Computed values

Crystal  Symmetry  System  measured  Functional  Result
Ti6IrCu  Pm-3, no. 200  -  -  r2SCAN  density 7.24 g/cm³; energy above competing phases 25 meV/atom; cohesive energy 5.22 eV/atom; states at Fermi level 0.87 per eV per atom
IrTeI  F-43m, no. 216  -  -  r2SCAN+rVV10  density 8.42 g/cm³; energy above competing phases 37 meV/atom; cohesive energy 4.07 eV/atom
Li5Y3Al2Si4  Immm  -  -  PBE  density 3.02 g/cm³; cohesive energy 3.68 eV/atom; states at Fermi level 0.46 per eV per atom
NH4NiCl3  I4/mcm  -  -  r2SCAN  density 2.70 g/cm³; energy above competing phases 25 meV/atom; cohesive energy 3.29 eV/atom
LiSrCaFeN2  P42/m, no. 84  -  -  r2SCAN  density 3.58 g/cm³; energy above competing phases 9 meV/atom; cohesive energy 3.98 eV/atom
CrTiO4  Cmmm, no. 65  -  -  r2SCAN+U  density 4.51 g/cm³; energy above competing phases 52 meV/atom; states at Fermi level 0.09 per eV per atom
Mg2SnO4  Pnma  -  Mg2SnO4 (Fd-3m): density 4.74 g/cm³  r2SCAN  density 4.71 g/cm³; energy above competing phases 166 meV/atom; cohesive energy 4.92 eV/atom
GdFeIr  Imma  -  -  PBE  density 12.89 g/cm³; energy above competing phases -18 meV/atom; cohesive energy 5.83 eV/atom; states at Fermi level 0.99 per eV per atom
Co2BeGe2  I4/mmm, no. 139  non-spin-polarized  -  r2SCAN  density 7.80 g/cm³; cohesive energy 4.03 eV/atom; states at Fermi level 0.666 per eV per atom
TlBiO3  R-3, no. 148  -  -  r2SCAN  density 7.94 g/cm³; energy above competing phases 138 meV/atom; cohesive energy 3.47 eV/atom
FrRbHfF6  Cm, no. 8  -  -  r2SCAN  density 4.89 g/cm³; energy above competing phases 44 meV/atom
Ruddlesden–Popper Sr3Co2O5Cl2  -  -  -  r2SCAN+U+rVV10  density 4.94 g/cm³